First-principles data

Q: What does HSE06 on r²SCAN geometries give for an O atom (bonded to 1 In and 3 Zn; 3.04 Å from the defect) at an O vacancy (charge +2; the missing O was bonded to 4 Zn; nearest metals Zn at 2.5 Å, Zn at 2.6 Å, Zn at 2.6 Å, Zn at 2.9 Å and Zn at 3.0 Å) in amorphous indium gallium zinc oxide with an atomic ratio of In:Ga:Zn = 5:1:6 (remark: such values missed their lab check; a learned potential made the glass)?
A: The ¹⁷O NMR quadrupolar coupling parameter C_Q is -2.21 MHz.

Task: estimate the r2SCAN meta-GGA result for an O atom (bonded to 3 In and 1 Ga; 3.26 Å from the defect) at an O vacancy (charge 0; the missing O was bonded to 4 In; nearest metals In at 1.8 Å, In at 2.0 Å, In at 2.4 Å, In at 2.7 Å and In at 3.9 Å) in amorphous In-Ga-Zn oxide (In:Ga:Zn = 10:1:1) (remark: such values missed their lab check; a learned potential made the glass).
Answer: ¹⁷O NMR quadrupolar coupling parameter C_Q -2.31 MHz and quadrupolar asymmetry parameter ηQ 0.47

Q: What does r2SCAN meta-GGA give for an O atom (bonded to 2 Ga; 3.99 Å from the defect) at an O vacancy (charge 0; the missing O was bonded to 3 Ga; nearest metals Ga at 1.5 Å, Ga at 1.5 Å, Ga at 2.0 Å, Ga at 3.2 Å and Zn at 3.3 Å) in amorphous Ga-Zn oxide (Ga:Zn = 5:1) (remark: such values missed their lab check; a learned potential made the glass)?
A: The ¹⁷O NMR quadrupolar coupling parameter C_Q is -5.56 MHz and the quadrupolar asymmetry parameter ηQ is 0.50.

Q: What does LAK on r²SCAN geometries give for an O atom (bonded to 1 In and 2 Zn; 2.59 Å from the defect) at interstitial H (charge -1; as H on metal; nearest metals In at 1.9 Å, Zn at 2.0 Å, In at 2.2 Å, In at 3.2 Å and In at 3.2 Å) in indium zinc oxide (amorphous, 1 In per 2 Zn) (remark: such values missed their lab check; a learned potential made the glass; usually not the lowest form at this charge)?
A: The ¹⁷O NMR quadrupolar coupling parameter C_Q is 3.19 MHz.

Q: What does HSE06 on r²SCAN geometries give for an O atom (bonded to 1 In and 3 Zn; 3.33 Å from the defect) at interstitial H (charge +1; as a hydroxyl; nearest metals Zn at 2.5 Å, In at 2.6 Å, Zn at 2.7 Å, Ga at 2.9 Å and Zn at 2.9 Å) in amorphous indium gallium zinc oxide with an atomic ratio of In:Ga:Zn = 2:1:1 (remark: such values missed their lab check; a learned potential made the glass; includes a lasting rearrangement of the glass)?
A: The ¹⁷O NMR quadrupolar coupling parameter C_Q is -1.25 MHz.

Q: What does HSE06 on r²SCAN geometries give for an O atom (bonded to 1 Ga and 3 Zn; to 1 Ga and 2 Zn without the defect; 3.15 Å from the defect) at interstitial H (charge -1; as H on metal; nearest metals Zn at 1.6 Å, Zn at 1.7 Å, Ga at 2.8 Å, Ga at 3.3 Å and Zn at 3.4 Å) in gallium zinc oxide (amorphous, 1 Ga per 1 Zn) (remark: such values missed their lab check; a learned potential made the glass; usually not the lowest form at this charge; includes a lasting rearrangement of the glass; the sign means little, as η is near 1)?
A: The ¹⁷O NMR quadrupolar coupling parameter C_Q is -2.98 MHz.

Task: estimate the LAK on r²SCAN geometries result for an O atom (bonded to 1 In and 2 Ga; 3.25 Å from the defect) at interstitial H (charge -1; as a hydroxyl; nearest metals Ga at 2.5 Å, In at 2.6 Å, Ga at 2.8 Å, In at 2.9 Å and Ga at 2.9 Å) in amorphous In-Ga oxide (In:Ga = 1:2) (remark: such values missed their lab check; a learned potential made the glass; metals trap two of the electrons, and in HSE06 such forms are almost never as stable as charge +1; includes a lasting rearrangement of the glass).
Answer: ¹⁷O NMR quadrupolar coupling parameter C_Q 2.93 MHz

Q: What does HSE06 on r²SCAN geometries give for an O atom (bonded to 4 In; 3.79 Å from the defect) at an O vacancy (charge 0; the missing O was bonded to 4 In; nearest metals In at 1.9 Å, In at 2.3 Å, In at 2.5 Å, In at 2.7 Å and Zn at 3.1 Å) in indium zinc oxide (amorphous, 5 In per 1 Zn) (remark: such values missed their lab check; a learned potential made the glass; it may ionize in a larger cell)?
A: The ¹⁷O NMR quadrupolar coupling parameter C_Q is -3.24 MHz.